Calculated properties

Within optB88-vdW//rev-vdW-DF2, the reaction H2O* + O* → 2 OH* on Ir(211) precovered with 9.1 O per nm² (1.09 nm² cell) (remark: the same calculation in rev-vdW-DF2 missed its lab check on clean surfaces' barriers; the layer rearranges into a higher form than its reference, and a lower one may exist; the layer has a lower arrangement that the search missed; the search may have missed a lower arrangement of the layer) is found to have an Ea relative to separately adsorbed reactants of 0.33 eV and a reverse activation barrier from the separately adsorbed products of 0.29 eV. Within RPBE//rev-vdW-DF2, the surface reaction RhF6(ads) + Si(ads) → RhF5(ads) + SiF(ads) on Rh(111) bearing 9.9 preadsorbed Si per nm² (lateral cell area: 1.01 nm²) (remark: an adsorbed state may be short-lived; it may split as it lands; the surface itself rearranges; only an estimate, as no saddle converged) is found to have an Ea relative to separately adsorbed reactants of 0.48 eV. Within r²SCAN+rVV10//rev-vdW-DF2, the reaction N2H4* + Cl* → NH2NH* + HCl* on Mo(321) precovered with 7.2 Cl per nm² (1.11 nm² cell) (remark: the same calculation in rev-vdW-DF2 missed its lab check on clean surfaces' barriers; the barrier may be too high, as the path starts above the reactants' lowest state) is found to have an Ea relative to separately adsorbed reactants of 1.81 eV and a reverse activation barrier from the separately adsorbed products of 0.16 eV. Within optB88-vdW//rev-vdW-DF2, the reaction Ru(hfac)2(CO)2* + O* → Ru(hfac)(CO)2* + CF3C(O)2CHC(CF3)O* on Ru(0001) precovered with 5.0 O per nm² (1.59 nm² cell, hfac: hexafluoroacetylacetonate) (remark: the same calculation in rev-vdW-DF2 missed its lab check on clean surfaces' barriers; only an estimate, as no saddle converged) is found to have an Ea relative to separately adsorbed reactants of 2.30 eV.